At the PET-OMat-S (machine-learned potential) level, the (10-10) surface of NiCu in P63/mmc (6.4 Å film) shows an E_surf of 1.86 J m⁻².

At the DFT-PBEsol level, a (10-10)-oriented V6Au surface in R-3 (9.7 Å thin film) shows an E_surf of 2.57 J m⁻².

According to DFT (LDA), a (100)-oriented CaNbIr2Al surface in I-4m2 (4.1 Å thin film) (remark: doubtful: it includes the strain energy of another functional's geometry) has an E_surf of 1.96 J m⁻².

According to MACE-MPA-0 (machine-learned potential), a (001)-oriented Hf2Co3Si4 surface in P2_1/c (9.6 Å thin film) has an E_surf of 2.27 J m⁻².

According to DFT-HSE06, a (010)-oriented TlGeI3 surface in Pnma (6.5 Å thin film) has an E_surf of 0.10 J m⁻².

At the PET-OMat-S (machine-learned potential) level, the (110) surface of MnFe2PtNi2 in P4mm (3.7 Å film) (remark: not the ground state) shows an E_surf of 2.05 J m⁻².

According to DFT-HSE06, the (110) surface of HfTi4C5 in I4/mmm (8.7 Å film) (remark: doubtful: it includes the strain energy of another functional's geometry) has an E_surf of 1.75 J m⁻².

According to WC, a (11-20)-oriented Ga4NP3 surface in P3m1 (9.2 Å thin film) (remark: doubtful: it includes the strain energy of another functional's geometry) has an E_surf of 0.56 J m⁻².

At the MACE-MPA-0 (machine-learned potential) level, the (110) surface of Ru2CoNi2Al5 in P4mm (6.2 Å film) shows an E_surf of 1.92 J m⁻².

At the r2SCAN+rVV10 level, a (110)-oriented Rb2PdCl3I surface in Amm2 (4.1 Å thin film) shows an E_surf of 0.21 J m⁻².

According to DFT-PBEsol, the (010) surface of Pb3SnS4 in P21/m (4.1 Å film) has an E_surf of 0.24 J m⁻².

At the TM level, a (10-10)-oriented Mg3Ir2CuIn3 surface in P-62m (13.2 Å thin film) (remark: doubtful: it includes the strain energy of another functional's geometry) shows an E_surf of 1.57 J m⁻².

According to SevenNet-0 (machine-learned potential), a (11-20)-oriented La3N2S surface in P-3m1 (7.6 Å thin film) has an E_surf of 0.55 J m⁻².

According to rMS-RPBEl, a (110)-oriented Zr2Ti2CrN5 surface in I4/mmm (8.7 Å thin film) (remark: doubtful: it includes the strain energy of another functional's geometry) has an E_surf of 1.06 J m⁻².

According to PET-OMat-S (machine-learned potential), a (110)-oriented FePt5 surface in P4/mmm (5.8 Å thin film) has an E_surf of 2.00 J m⁻².

At the DFT-r2SCAN level, the (10-10) surface of Zr3Ti3GeSi2 in P-62m (18.2 Å film) shows an E_surf of 2.45 J m⁻².

According to DFT-HSE06, the (110) surface of Sc5Ru4Rh in P4/mmm (4.5 Å film) (remark: doubtful: it includes the strain energy of another functional's geometry) has an E_surf of 2.02 J m⁻².

At the DFT-HSE06 level, a (100)-oriented KNaMoO2F4 surface in P4/nmm (12.0 Å thin film) (remark: doubtful: the cells may differ in a second way, such as a distortion that only some of them made, so their differences needn't come from the stated change) shows an E_surf of 0.05 J m⁻².

According to DFT-HSE06, a (100)-oriented SrRh2As2 surface in I4/mmm (6.0 Å thin film) (remark: doubtful: it includes the strain energy of another functional's geometry) has an E_surf of 1.07 J m⁻².

According to PET-MAD-S 1.6 (machine-learned potential), a (110)-oriented CuAlGe surface in F-43m (4.1 Å thin film) has an E_surf of 1.02 J m⁻².

According to r2SCAN+SOC, a (110)-oriented SnPtGe surface in F-43m (11.0 Å thin film) has an E_surf of 0.70 J m⁻².

According to DFT-PBEsol, a (11-20)-oriented LaLuO3 surface in P6_3/mmc (7.6 Å thin film) has an E_surf of 1.10 J m⁻².

At the HSEsol level, the (010) surface of Hf6CoPd2 in Amm2 (20.6 Å film) (remark: doubtful: it includes the strain energy of another functional's geometry) shows an E_surf of 1.64 J m⁻².

At the r2SCAN+rVV10 level, a (010)-oriented MnGa2O4 surface in C2/m (6.0 Å thin film) (remark: not the ground state; doubtful: it includes the strain energy of another functional's geometry) shows an E_surf of 1.23 J m⁻².